First-principles data

Within r2SCAN + spin-orbit coupling, YFe₂GeSi [I4mm] is found to have an orbital moments (spins along c, Fe) of 0.067 μB, an orbital moments (spins along c, Si) of -0.002 μB, an orbital moments (spins along a, Fe) of 0.066 μB and an orbital moments (spins along a, Si) of -0.001 μB.